Simulation summary

Calculations on an N vacancy with added H near the interface of Si3N4 on the polar faces of Al0.25Ga0.75N (1.2 Å into the amorphous Si3N4 from interface 1, the metal face, (0001), of Al0.25Ga0.75N against Si3N4) with TASK (remark: one site in one model; one charge is only metastable; the glass itself may hold the carrier; the passivant doesn't stay bonded at the defect; its depth differs with its charge; the same calculation in HSE06 missed its lab check) yield a defect transition level (+4/+3) above EV of Al0.25Ga0.75N of 0.33 eV, a defect transition level (+4/+2) above EV of Al0.25Ga0.75N of 0.06 eV and a defect transition level (+3/+2) above EV of Al0.25Ga0.75N of -0.20 eV. Calculations on V_Al defect in the interface region of Al2O3 on Al0.25Ga0.75N(0001) (0.8 Å into Al0.25Ga0.75N from interface 1, Ga-face Al0.25Ga0.75N (0001) / Al2O3, mixed 3 N, 1 O coordination) with TASK (remark: one site in one model; a metastable level in HSE06; a broken-symmetry spin state; the same calculation in HSE06 missed its lab check) yield a defect transition level (0/-1) above EV of Al0.25Ga0.75N of 0.57 eV. With HISS, we obtain for an O vacancy near the interface of SiO2 on the polar faces of Al0.25Ga0.75N (1.0 Å into the amorphous SiO2 from interface 1, the metal face, (0001), of Al0.25Ga0.75N against SiO2) (remark: one site in one model; the same calculation in HSE06 missed its lab check) a defect transition level (0/-2) above EV of Al0.25Ga0.75N of 4.47 eV.